[DFT-HSE06] In5P2As2Sb (space group Cm, no. 8), neutral H interstitial (H_i), 30 atoms per supercell: calculated largest spacing between adjacent energy levels near the Fermi level = 0.423 eV, calculated E_gap (HOMO-LUMO) = 0.000 eV
[HISS] FeC6N6H8O2 (space group C2/m, no. 12) (remark: doubtful): calculated largest spacing between adjacent energy levels near the Fermi level = 4.551 eV
[mBJ] Li3H3N2 (space group Pm, no. 6), O on the N site (ON) (4-fold site), 1 out of 8: calculated largest spacing between adjacent energy levels near the Fermi level = 2.213 eV, calculated E_gap (HOMO-LUMO) = 0.000 eV
[DD-r2SCANH] CaN6 (space group Fddd, no. 70): calculated largest spacing between adjacent energy levels near the Fermi level = 6.425 eV, calculated E_gap (HOMO-LUMO) = 6.425 eV
[DFT-HSE06] Rb2ZnGe (space group Cmcm, no. 63), neutral Rb self-interstitial (Rb_i), 32 atoms per supercell: calculated largest spacing between adjacent energy levels near the Fermi level = 0.495 eV, maximum local spin moment = 0.025 μ_B
[PBEsol0] BeHgZnS3 (space group Imm2): calculated largest spacing between adjacent energy levels near the Fermi level = 3.031 eV, calculated E_gap (HOMO-LUMO) = 3.031 eV
[DD-RSH-CAM] K2NaTlI4 (space group P2/m, no. 10), neutral vacancy on the I sublattice (VI) (next to 3 K, 2 Na and 1 Tl), 32 atoms per supercell: calculated largest spacing between adjacent energy levels near the Fermi level = 2.940 eV, calculated E_gap (HOMO-LUMO) = 1.740 eV, net spin magnetic moment per cell = 1 μ_B, maximum local spin moment = 0.122 μ_B
[DFT-HSE06] In3GaAl3As7 (space group Imm2, no. 44), neutral vacancy on the Al sublattice (VAl) (site 3 of 3), 28 atoms per supercell: calculated largest spacing between adjacent energy levels near the Fermi level = 0.697 eV, calculated E_gap (HOMO-LUMO) = 0.000 eV